Simulation summary

Calculations on In replacing Si (In$_{\mathrm{Si}}$) (5-fold site) in tetragonal strontium copper silicide SrCuSi$_{3}$ in I4mm (1 in every 27 substituted) with r²SCAN+D3(BJ)-ATM yield a density of states within about 0.4 eV of the Fermi level of 0.205 states/eV per atom.
With r2SCAN, we obtain for In substituting for Si (site 8 of 8) in Hf3W2Ti3Si8 in Pm (1 in 16) a lattice constant a of 6.547 Å, a lattice constant b of 3.771 Å, a lattice constant c of 10.13 Å, a mean distance from the doped site to its 9 nearest neighbours of 2.760 Å and a change in volume per atom of 2.003 %.
Calculations on the (100) tetragonal rubidium manganese selenide RbMnSe$_{2}$ surface in I$\bar{4}$m2 (film thickness 3.9 Å) with vdW-DF-cx yield a magnetic moment of 1.00 μB per atom.
With SG4, we obtain for a neutral Ir vacancy defect (Vac$_{\mathrm{Ir}}$) in tetragonal intermetallic Ru$_{3}$IrCu$_{2}$Al$_{6}$ in P4/mmm (relative to the pure elements, supercell of 48 atoms) (remark: doubtful: it includes the strain energy of another functional's geometry) a formation energy of 1.61 eV.
With v2-sregTM, we obtain for the (0001) hexagonal iron silicide Fe$_{3}$Si surface in P6$_{3}$/mmc (film thickness 8.1 Å) a density of states within about 0.2 eV of the Fermi level of 0.688 states/eV per atom, a spin polarisation near the Fermi level of -16.57 % and a largest spin moment on one atom of 2.216 μB.
Calculations on MgScTi4Ni6 in I4/mmm with r2SCAN yield a volume of 14.0 Å³ per atom.
Calculations on the (101) tetragonal intermetallic TiNb$_{2}$Ga$_{2}$ surface in P4/mbm (film thickness 12.4 Å) with mBEEF (remark: doubtful: it includes the strain energy of another functional's geometry) yield a surface energy of 2.30 J/m².
Calculations on orthorhombic Sc$_{4}$P$_{2}$SbAsO$_{16}$ in Immm with SevenNet-0 (machine-learned potential) yield a bulk modulus of 185 GPa.